DFT results

Crystal	Space group	Case	Theory	Result
Al2As3Ga6N5	P1	neutral N vacancy (site 1 of 5), 32-atom cell, from the pure elements	PET-MAD-S 1.6 (machine-learned potential)	defect formation enthalpy ΔHf 2.54 eV
Cu4Ge2HgMnTe8	Amm2	-	GAM	density of states N(E) averaged over approximately EF ± 0.4 eV 0.137 states/eV per atom; degree of spin polarisation around EF -1.70 %; max. atomic spin moment ms 4.343 Bohr magnetons